First-principles data

## 1T-TiSeS
r²SCAN+rVV10 results
shear modulus: 27 GPa
Young's modulus: 65 GPa

## SrY4Si3O13 (P21/m, monoclinic), (010) face
DFT (r2SCAN) results
remark: may be polar
γ_surf: 2.04 J/m²

## Sr2Fe2GeO7 (P21, monoclinic)
r²SCAN+U results
total magnetic moment per atom: 0.00 Bohr magnetons per atom

## Ba2Sr2NiFeMo2O12 (R-3m, rhombohedral)
DFT (r2SCAN) results
ΔEf: -2.54 eV atom⁻¹

## ordered Hg0.75Zn0.25Te (I-42m, tetragonal)
r²SCAN+rVV10 results
D_calc: 7.41 g cm⁻³
decomposition energy (negative if stable): 4 meV/atom
cohesive energy Ec: 1.97 eV atom⁻¹

## Mn3Ga4 (C2/m, monoclinic), (11-2) face
DFT (r2SCAN) results
remark: on (11−2), next to Mn
dissociative adsorption barrier of gas-phase CH4 (r2SCAN): 1.12 eV
r2SCAN dissociative adsorption energy of CH4 (adjacent fragments): 0.55 eV
r2SCAN TS energy for CH4 dissociation relative to the gas-phase molecule and clean surface: 1.12 eV

## Sc2Se2S (C2/m, monoclinic)
DFT (r2SCAN) results
theoretical band gap: 1.01 eV

## Y2MgRe3 (P63/mmc, hexagonal)
DFT (r2SCAN) results
incompressibility: 149 GPa

## CuNbO3 (C2/m), (10-1) surface
r²SCAN+U+rVV10 results
γ_surf: 0.79 J/m²

## NbGe2 (niobium digermanide) (I4/mmm, tetragonal)
DFT (r2SCAN) results
ΔEf: -0.25 eV atom⁻¹
measured: NbGe2 (hexagonal, P6222): formation enthalpy = -87.1 kJ/mol (298 K, derived from disproportionation temperature and thermodynamic data)

## Hf2C (Fd-3m, cubic)
DFT (r2SCAN) results
incompressibility: 153 GPa

## Ba2YTaO6 (barium yttrium tantalate) (I4/m, tetragonal)
DFT (r2SCAN) results
D_calc: 7.05 g cm⁻³
decomposition energy (negative if stable): -85 meV/atom
cohesive energy Ec: 6.80 eV atom⁻¹

## CaAl2SiN4 (P3121, trigonal)
hybrid DFT (HSE06) results
theoretical smallest direct gap: 4.49 eV

## PbZrO4 (P2/c, monoclinic), neutral vacancy on the oxygen sublattice, μ_O at the O-rich limit
DFT (r2SCAN) results
formation energy E_f: 2.30 eV

## LiRhTe2 (R-3m, rhombohedral)
DFT (r2SCAN) results
shear modulus: 22 GPa
Young's modulus: 56 GPa

## Na2CeO3 (sodium cerate) (C2/m, monoclinic)
DFT (r2SCAN) results
total magnetic moment per atom: 0.00 Bohr magnetons per atom